Computed values

FePtPdCu (I-4m2), substitutional cobalt on the palladium site, substitution level 1/8; MS-PBEl (remark: doubtful: it includes the strain energy of another functional's geometry); energy of substitution: 0.38 eV
In5AlAs3Sb3 (Pm), substitutional cadmium on the indium site (site 4 of 5), substitution level 1/10; DFT-HSE06; energy of substitution: 0.86 eV